Simulation summary

At the RPA@r2SCAN level, trigonal SiSe2 in P-3m1 (remark: doubtful: it includes the strain energy of another functional's geometry) shows an energy per atom referenced to the I-42d structure of 108.8 meV per atom.